Simulation summary

Task: estimate the r2SCAN result for YScO2(O2) (Cm) (at 600 K).
Answer: frequency below which heat is carried in 100 nm grains (50%) 114 cm-1 and frequency below which heat is carried in 100 nm grains (90%) 253 cm-1

Task: estimate the r2SCAN+rVV10 result for InS3Si (P-31m) (at 300 kelvin).
Answer: cubic forces at classical thermal displacements percent of harmonic 16, four phonon percent of heat carrying phonons scattering 6 and tunnelling percent of conductivity 3

Q: What does r2SCAN + spin-orbit coupling give for NTe3Y3 (P21/c)?
A: The undoped Seebeck coefficient (900 K) is 345 μV/K.

Q: What does r2SCAN give for calcium closo-dodecaborate (C2/c)?
A: The electronic permittivity is 3.08, the ionic permittivity is 2.54, the refractive index is 1.75, the birefringence is 0.029, the reflectance below the gap is 0.075 and the electronic polarisability is 22.6 Å³ per formula unit.

Q: What does r2SCAN give for barium trisulfide (P-421m)?
A: The powder d is 2.09 pm/V, the largest d with pump and harmonic polarised alike is 2.85 pm/V and the Miller ratio is 0.021 pm/V.

Q: What does r2SCAN give for LaMg4Ga3 (P4/mmm)?
A: The resistivity at 300 K (a) is 13 μΩ cm and the resistivity at 300 K (c) is 25 μΩ cm.

Task: estimate the r2SCAN result for strontium molybdenum oxide (Sr3MoO6) (R-3) (at 300 kelvin).
Answer: lattice thermal conductivity (a) 5.6 W/(m K), lattice thermal conductivity (b) 5.6 W/(m K) and lattice thermal conductivity (c) 4.6 W/(m K)

Q: What does r2SCAN + spin-orbit coupling give for conduction-band electrons in lanthanum hydride (La2H5) (I41/amd) (remark: The undoped crystal's own electrons and holes change the coefficient by 10 μV/K or more up to 10²¹ per cm³ at 300 K, up to 10²¹ at 600 K and up to 10²¹ at 900 K, and the second set's often at heavier doping and lower temperature too. Those values hang on the overlap, and on giving electrons and holes the same relaxation time. r2SCAN can close a real gap. HSE06 gives these bands no gap)?
A: The Seebeck coefficient at 900 K (doping 1e+18 per cm³) is -15 μV/K, the Seebeck coefficient at 900 K (doping 1e+19 per cm³) is -15 μV/K, the Seebeck coefficient at 900 K (doping 1e+20 per cm³) is -15 μV/K and the Seebeck coefficient at 900 K (doping 1e+21 per cm³) is -18 μV/K.

Task: estimate the r2SCAN result for Ga2S2Se2Zn (P1).
Answer: highest polar longitudinal frequency 378 cm-1

Task: estimate the r2SCAN result for AgBi4F13 (I-4).
Answer: vibrational free energy (50 K) 39 meV/atom, vibrational free energy (100 K) 35 meV/atom, vibrational free energy (200 K) 18 meV/atom, vibrational free energy (298 K) -9 meV/atom, vibrational free energy (600 K) -133 meV/atom and vibrational free energy (1000 K) -356 meV/atom

Task: estimate the HSE06 + spin-orbit coupling result for conduction-band electrons in OSSb2Se (C2/m).
Answer: Seebeck coefficient at 900 K (doping 1e+18 per cm³) -619 μV/K, Seebeck coefficient at 900 K (doping 1e+19 per cm³) -421 μV/K, Seebeck coefficient at 900 K (doping 1e+20 per cm³) -227 μV/K and Seebeck coefficient at 900 K (doping 1e+21 per cm³) -58 μV/K

Task: estimate the r2SCAN result for EuFMoO4 (P21/c).
Answer: rms displacement along one axis at 298 K (Eu) 0.078 Å, rms displacement along one axis at 298 K (Mo) 0.081 Å, rms displacement along one axis at 298 K (O) 0.109 Å and rms displacement along one axis at 298 K (F) 0.115 Å